Computed values

Within DFT-r2SCAN, the rock-salt ZrN(001) / bcc W(110) junction (listed from the bottom up, matched at 4:6 surface cells, strained by up to 1.8%, each crystal's close-packed rows turned from the last one's by 11°) (remark: this method missed its lab check; an idealized interface) is found to have a work of adhesion between ZrN (bottom) and W (top) of 2.58 J/m2.
A Ga atom (bonded to 4 O; 3.81 Å from the defect) at an O vacancy holding two H (charge +2; as one H on metal and a hydroxyl; the missing O was bonded to 3 In and 1 Zn; nearest metals In at 2.0 Å, In at 2.3 Å, In at 2.4 Å, Zn at 2.4 Å and Zn at 3.0 Å) in InGaZnO4 in the amorphous state was studied in DFT-r2SCAN (remark: such values missed their lab check; a learned potential made the glass), where its ⁷¹Ga NMR quadrupolar coupling parameter C_Q equals -13.8 MHz and its quadrupolar asymmetry parameter η_Q equals 0.51.
a single Ag adatom at a close-packed step of Mo(110) was studied in transition-state theory on RPBE with r2SCAN+rVV10's prefactor (remark: the same calculation in r2SCAN+rVV10 missed its lab check on barriers; only a scale, as the barrier is under 3 kT), where its hop frequency per pathway along the bottom of the step at 400 °C equals 6.6e+10 s⁻¹.
a single gas-phase pair of neutral F and Ta atoms (lowest electronic state found, relative to the separate atoms) was studied in scalar-relativistic CCSD(T) (remark: not checked against measurements; lacks spin-orbit coupling, which matters here), where its interaction potential at an internuclear distance of 1.4 Å equals 0.113 eV and its interaction potential at an internuclear distance of 1.5 Å equals -3.251 eV.
Within r2SCAN+rVV10, a substrate-free Hf0.5Zr0.5O2 film 8 cation layers thick, cut parallel to the (-101) plane of the monoclinic P21/c crystal (Hf and Zr in alternate planes, with 1 HF taken up on each face per 35 Å² cell) (remark: not checked against measurements) is found to have a percentage change from bulk in the separation of cation layers 1 and 2 (labelled from the surface inwards, mean of upper and lower faces) of -5.7 %, a percentage change from bulk in the separation of cation layers 2 and 3 (labelled from the surface inwards, mean of upper and lower faces) of 3.6 %, a percentage change from bulk in the separation of cation layers 3 and 4 (labelled from the surface inwards, mean of upper and lower faces) of 0.4 % and a percentage change from bulk in the separation of cation layers 4 and 5 (labelled from the surface inwards, mean of upper and lower faces) of 0.1 %.
Within ωB97M-V//ωB97X-D3(BJ), the gas-phase dissociation SF → S + F (remark: not checked against measurements) is found to have a 0 K bond dissociation energy of 3.75 eV.
gaseous NbEtCl4 (name: tetrachloro(ethyl)niobium) was studied in ωB97X-D3(BJ), where its distance from the niobium centre to a ligand carbon atom equals 2.139 Å, its min. Nb-Cl distance (centre to ligand) equals 2.254 Å, its max. central atom-ligand distance d(Nb-Cl) equals 2.309 Å, its smallest C–Nb–Cl bond angle equals 84 deg, its largest angle subtended at Nb by C and Cl equals 120 deg and its smallest angle subtended at niobium by two bonded chlorine atoms equals 92 deg.
Within DFT-PBEsol, tetragonal P42/nmc HfO2 with Sc and Nb substituting 3.12% and 3.12% of the cations, respectively (stress-free, one quasi-random Hf30ScNbO64 cell) (remark: not checked against measurements) is found to have a ⟨ε_∞⟩ of 5.23.
the aqueous cleavage of the Ge-Ge bond of GeH2(GeH3)-GeH3 (a cluster model of germanium) by HF (3 further explicit waters, etchant at 1 mol/L, direct path with no adduct) was studied in r2SCAN-D4/SMD//B3LYP-D4 (remark: this method missed its lab check), where its free energy of the pre-reaction complex with respect to the isolated reactants at 25 °C equals 24.1 kJ mol⁻¹, its activation free energy with respect to the isolated reactants at 25 °C (Ge–Ge scission with Ge–F formation and 4 H transfers) equals 153.8 kJ mol⁻¹ and its Gibbs free energy of the product complex relative to the separated reactants at 25 °C equals 44.6 kJ mol⁻¹.
Within PBEsol on HSE06 geometries, a N–N defect pair (NO–NO) in low quartz (SiO2) (charge -1, spin 1/2, about C1 symmetry, nucleus: Si with 3 O at 1.63 Å and 1 N at 1.67 Å, 1.67 Å from the atom with the most spin) (remark: HSE06, which gave the structure, may spread the hole too far) is found to have an atomic spin population (Voronoi partitioning) of 0.017 electrons.
A substitutional N impurity at the O site (NO) in m-ZrO2 (charge +2, spin 1/2, on the O site with 3 Zr at a mean 2.09 Å, about C1 symmetry, nucleus: Zr with 7 O at 2.03 to 2.29 Å, 3.12 Å from the atom with the most spin) was studied in PBEsol on HSE06 geometries (remark: the isotropic part lacks core polarization), where its axial hyperfine parameter b of ⁹¹Zr (defined by A∥ = a + 2b) equals -3.59 MHz.
Within rev-vdW-DF2, bond cleavage in MoO(NH3)(OH)* yielding MoO2(NH3)* and H* on the Mo/N-terminated (001) facet of β-phase Mo2N is found to have an oxygen-hydrogen distance in the activated complex (bond being broken) of 1.34 Å, an imaginary frequency of the transition state (magnitude, rigid slab) of 1438 cm-1, a Bader charge on the adsorbate in the transition state (net) of -0.76 e and a ZPE(TS) − ZPE(reactant state) of -0.16 eV.
P/TiN(100) (single adatom, bare surface) was studied in RPBE (remark: not checked against measurements), where its adatom adsorption energy, E_ads = E(slab+atom) − E(slab) − E(atom) equals -3.058 eV.
Zn and Ti co-doped wurtzite AlN (16.7% and 16.7% of cation sites, respectively) ((0001) film at -2% biaxial strain, one quasi-random Al32Zn8Ti8N48 cell) was studied in DFT-PBEsol (remark: not checked against measurements), where its κ_⊥ (static, perpendicular to c, fixed strain) equals 10.33 and its static dielectric constant along c at fixed strain equals 12.33.
Within DFT-HSE06, a substitutional Cu impurity at the In site (CuIn) in In1 Sb1 (remark: a further charge may be stable; a charge may not be stable; this method missed its lab check) is found to have a lowest charge state that is stable of -2 e.
the Si(OH)2F-NHSiH3 + HF reaction in water (Si–N bond breaking, silicon nitride cluster model) (3 further explicit waters, etchant at 1 mol/L, associative path) was studied in ωB97M-V/SMD//B3LYP-D4 (remark: this method missed its lab check), where its electronic energy of the entrance-channel complex relative to the separated-reactant asymptote equals -34.8 kJ mol⁻¹, its electronic energy of TS1 (Si–F bond formation and 2 H transfers) relative to the separated reactants equals -18.8 kJ mol⁻¹, its electronic energy of the first intermediate (adduct) relative to the separated reactants equals -54.2 kJ mol⁻¹, its ΔE(TS2, H transfer) relative to separated reactants equals -44.9 kJ mol⁻¹, its electronic energy of the second reaction intermediate (adduct) measured from the reactants at infinite separation equals -83.2 kJ mol⁻¹ and its electronic energy of TS3 (Si-N bond cleavage) relative to the separated reactants equals -74.2 kJ mol⁻¹.
Within DFT-HSE06, interstitial Te inside the layer in free-standing monolayer 2H-WTe2 (remark: the same atoms are lower as another defect; the spin is unsure; may be a broken-symmetry spin state; such sites, shapes and spins missed their lab check) is found to have a net spin polarization N_↑ − N_↓ in the 0 charge state of 0.0 μB, a net spin polarization N_↑ − N_↓ in the -1 charge state of 1 μB and a net spin polarization N_↑ − N_↓ in the -2 charge state of 0.0 μB.
Within HSE06 on r2SCAN+rVV10 geometries, Gd-doped zinc-blende Al0.75Sc0.25N (2.08% of cations replaced) (stress-free, one quasi-random Al35Sc12GdN48 cell) (remark: not checked against measurements; 4f levels left out) is found to have a valence band offset relative to the wurtzite phase (anion-aligned) of 0.09 eV and a ΔCBM vs. wurtzite, anion alignment of -0.72 eV.
The jump of one solute V atom into a neighboring Ir vacancy in Ir (Fm-3m) (2.72 Å jump with fractional vector 0, 0.5, 0.5) was studied in DFT-PBEsol (remark: not checked against measurements; not relaxed in its magnetic state), where its energy barrier E_b equals 2.17 eV.
Within RPBE ΔSCF on r2SCAN+rVV10 geometries, a surface Ni atom (bonded to H, 6 Al and 4 Ni; 0.1 Å below the adsorbate-free surface's top heavy atom; one of 2 alike) beside reacted H2Se (split into Se (on Al and Ni) and 2 × H (on Ni)) on bare NiAl(110) surface (coverage 1.08 per nm²) (remark: its lab check passed, but had no case like this; other products may be lower) is found to have a Ni 2p3/2 BE (vs. E_F, one-point calibration to experiment) of 852.72 eV and a nickel 2p3/2 core-electron binding energy shift (ΔCEBE) from the same level in the substrate of -0.15 eV.
Within ωB97M-V/SMD//B3LYP-D4, the aqueous cleavage of the In-N bond of [In(OH)3-NH2]⁻ (a cluster model of InN in an alkali) by water (3 further explicit waters, in pure water, hydrolysis) (remark: this method missed its lab check; includes the metal's uptake of water; the metal may hold too few waters) is found to have a free energy of the pre-reaction complex with respect to the isolated reactants at 25 °C of -58.2 kJ mol⁻¹, a ΔG‡ (In–N cleavage, 25 °C, vs. separated reactants) of -29.6 kJ mol⁻¹ and a Gibbs free energy of the product complex relative to the separated reactants at 25 °C of -34.1 kJ mol⁻¹.
La on Hf's site next to a vacancy of O in monoclinic HfO2 (P21/c) (on the O site with 3 Hf neighbours at a mean 2.08 Å, net spin 1 μB at charge 0 and 0 μB at charge -1) was studied in DD-r2SCAN, where its mass-weighted lattice relaxation ΔQ between the 0 and -1 charge states equals 2.83 amu^½ Å and its maximum ionic displacement between the 0 and -1 charge states equals 0.16 Å.
Within PBE0-D3(BJ)//ωB97X-D3(BJ), the gas-phase electron-impact dissociative ionization e + MoO2(NH2) → MoO(NH2)⁺ + O + 2e (remark: not checked against measurements) is found to have an E_th (thermochemical, 0 K) of 14.02 eV.
An O atom (bonded to 2 Si at 1.60 to 1.70 Å with an angle of 152°; 2.3 Å from the defect's centre; 1.0 Å into the amorphous SiO2 from the Si/SiO2 interface at the channel's upper face) at interstitial H (charge -1; 0.9 Å into the amorphous SiO2 from the Si/SiO2 interface at the channel's upper face) in a stack of HfO2 on Si(001) with an interfacial SiO2 layer was studied in PBEsol ΔSCF on HSE06 geometries (remark: atoms' shifts narrowly missed their lab check; one small model of the interface), where its ΔBE (O 1s, same atom, with defect minus without) equals -0.93 eV, its O 1s binding-energy shift excluding final-state screening, vs. the same atom with no defect equals -0.90 eV and its ΔE_B^final(O 1s), screening term only, vs. the same atom without the defect equals -0.03 eV.
An O atom (of a hydroxyl; neighbours In at 2.17 Å (which has 5 O), In at 2.29 Å (6 O), In at 2.37 Å (6 O); H at 0.986 Å; 0.99 Å from the defect) at interstitial H (charge +1; as a hydroxyl; nearest metals In at 2.5 Å, Ga at 2.7 Å, In at 2.7 Å, In at 2.8 Å and In at 3.1 Å) in amorphous In-Ga-Zn oxide (In:Ga:Zn = 2:1:1) was studied in r2SCAN with half a core hole (remark: such values missed their lab check; a learned potential made the glass), where its O K-edge absorption onset shift relative to the same atom without the defect equals 1.92 eV and its O K-edge absorption centroid shift relative to the same atom without the defect equals 1.45 eV.
wurtzite AlN containing 33.3 at.% yttrium relative to total cations ((0001) film at -1% biaxial strain, one quasi-random Al32Y16N48 cell, single domain) was studied in DFT-PBEsol (remark: not checked against measurements), where its piezoelectric stress coefficient e33 equals 2.00 C m⁻², its piezoelectric stress coefficient e31 equals -0.87 C m⁻², its piezoelectric stress coefficient e15 equals -0.52 C m⁻² and its e31,f equals -2.00 C m⁻².
Within DFT-PBEsol, Cu1 Lu1 Sn1 (P63mc) (r2SCAN structure) is found to have a product of bulk resistivity and electron mean free path for current along a, with constant mean free path of 39.8 ×10⁻¹⁶ Ω m², a resistivity–mean free path product for transport along c, constant-λ approximation of 95.2 ×10⁻¹⁶ Ω m² and a ratio λ/⟨σ⟩ of mean free path to direction-averaged conductivity (constant λ) of 49.4 ×10⁻¹⁶ Ω m².
Within r2SCAN+rVV10, wurtzite Al0.67Sc0.33N containing 8.33 at.% gallium relative to total cations ((0001) film at 0% biaxial strain, one quasi-random Al28Sc16Ga4N48 cell, lowest unconstrained path found for polarization reversal in 48 formula units) (remark: not checked against measurements) is found to have a ΔE_sw (switching barrier) of 67.6 meV per formula unit.
Ag on Si's site in diamond cubic Si (Fd-3m) (in its lowest form at each charge) was studied in DD-r2SCAN, where its relaxation volume in charge state -2 with the Fermi level at the valence band maximum equals 4.1 Å^3, its V_rel (q = -2, E_F = CBM) equals 9.5 Å^3, its (dE_f/dε_∥)_min over orientations, (001) biaxial strain, tension positive, q = -2, E_F = E_VBM equals -110 meV/%, its biaxial strain coefficient of the defect formation energy ((001) plane, tensile positive), highest value over all orientations, charge state -2, Fermi energy at the valence-band edge equals 7 meV/%, its dE_f/dε for uniaxial stress ∥ [110] (ε > 0 in tension, q = -2, E_F = E_VBM, min. over orientations) equals -51 meV/% and its formation energy change per unit tensile strain under [110] uniaxial stress, highest value over orientations, q = -2, E_F at the valence band maximum equals 3 meV/%.
Within ωB97X-D3(BJ), TS(RhCl(CO) + H2O → RhH(OH)Cl(CO), gas-phase oxidative addition) (triplet path) is found to have a magnitude of the imaginary wavenumber of 955 cm-1, a sum of Hirshfeld charges on the atoms of the first reactant of 0.13 e and a net spin population (α − β) on the first reactant moiety of 1.80.
Within HISS + transition-state theory with a kT/h prefactor, near-interface oxygen vacancy in a-HfO2/a-SiO2 (5.5 Å into the amorphous HfO2 from interface 1, total charge +2, reaction: H in the O vacancy + H on a nearby anion → the vacancy + H2) (remark: one path at one site in one model; the products have a lower arrangement; not checked against measurements) is found to have a log10(k_reverse [s⁻¹]) at 125 °C, incl. ZPE of 8.5 and a log10(k_reverse [s⁻¹]) at 400 °C, incl. ZPE of 10.5.
Within DFT-HSE06, a F–C defect pair (FO–CO) in β-Ga2O3 (C2/m) (charge 0, spin 1/2, on the O site with 3 Ga at a mean 1.91 Å and the O site with 3 Ga at a mean 1.87 Å, about C1 symmetry, nucleus: F with 2 Ga at 1.89 to 2.14 Å, part of the defect, 2.99 Å from the atom with the most spin) (remark: this charge is never the stable one; in a test radical the isotropic part was over 25% off the all-electron value) is found to have a Fermi contact hyperfine constant for ¹⁹F of 13.0 MHz and an axial component b of the fluorine-19 hyperfine interaction (A∥ = a_iso + 2b) of 7.73 MHz.